Simulation summary

rhombohedral Cd<sub>4</sub>ZnS<sub>3</sub>Se<sub>2</sub> (No. 160) by PBEsol → single-crystal elastic constant C13 41.91 GPa, single-crystal elastic constant C33 99.63 GPa, single-crystal elastic constant C44 15.62 GPa, Poisson's ratio (Voigt–Reuss–Hill average) 0.359, speed of sound (longitudinal, polycrystalline) 4.050 km s⁻¹, transverse elastic wave velocity in the polycrystal 1.897 km s⁻¹
tetragonal Mg<sub>3</sub>TiAg<sub>4</sub> (No. 123) by MACE-MPA-0 (machine-learned potential) → G<sub>H</sub> 25.90 GPa, E<sub>VRH</sub> 68.31 GPa, single-crystal elastic constant C11 113.7 GPa, single-crystal elastic constant C12 19.04 GPa, single-crystal elastic constant C13 55.93 GPa, single-crystal elastic constant C33 76.11 GPa
rhombohedral LiCdTeI (No. 160) by LDA → elastic Debye temperature θ<sub>D</sub> 132.9 K
hexagonal Ni<sub>3</sub>Sn (No. 194), +0.8% biaxial strain in the (10-10) plane by r²SCAN → frequency of the lowest Γ-point optical mode (negative values denote imaginary frequencies) 101.7 1/cm